Simulation summary

monoclinic (P21/c) ZrO2 with Ga on 6.25% of the cation sites and compensating vacancies on 1.56% of the O sites, clamped to the polar phase's (001) plane at +1% biaxial strain, in its own lowest orientation, one quasi-random Zr30Ga2O63 cell; LDA (remark: not checked against measurements); shortest lattice parameter of the pseudocubic cell 5.057 angstrom; pseudocubic lattice parameter bpc, with apc ≤ bpc ≤ cpc 5.137 angstrom; largest of the three pseudocubic cell lengths 5.249 angstrom
copper (Cu) (Fm-3m), pair of substitutional molybdenum (replacing copper) and interstitial nitrogen atoms, 108-site supercell; r2SCAN; d(Mo–N) in the lowest-energy structure found 1.84 angstrom
monoclinic arsenic triselenide, Sn replacing As (Sn(As)), on the 4e site with 3 Se neighbours at a mean 2.42 Å; HSE06 (remark: a charge may not be stable; not checked against measurements); zero-phonon energy for electron capture at a centre of charge 0 1.21 eV; Franck–Condon shift for electron capture at charge 0 0.41 eV; average vibrational quantum for electron capture by a centre of charge 0 17 meV; lower limit of the Huang-Rhys parameter for electron capture at q = 0 24.3; classical barrier for nonradiative electron capture in the 0 charge state 0.39 eV; vertical emission energy for radiative electron capture by the 0 state 0.80 eV
hydroxylated m-HfO2(-111) surface (OH coverage: 2.3 nm⁻² terminal, 2.3 nm⁻² bridging), band of the O-H stretch of weakly hydrogen-bonded OH bonded to Hf (one mode per cell) at the reacting site after the step Mo(CO)6 → Mo(CO)5* + CO, 1.3 nm² cell; r²SCAN+rVV10 (remark: such values missed their lab check in r2SCAN+rVV10; the product may have lower forms; rough for a hydrogen-bonded group); Morse estimate of the anharmonic vibrational wave number 3611 1/cm